{"formula": "TaNb5Ru2", "sg": "I4/mmm", "xc": "DFT (LDA)", "remark": "doubtful: it includes the strain energy of another functional's geometry", "mixing enthalpy with respect to P4/mmm Ta3Ru and P4/mmm Nb3Ru [meV atom⁻¹]": 6.362}